Computed values

We ran PBEsol on Mn4Fe2Pt2PdNi (I4mm) (remark: doubtful: the cell and its end members may not have kept one structure) and found that its ΔE_mix vs. P4mm Fe6Pt2PdNi and P4mm Mn6Pt2PdNi is 9.032 meV per atom.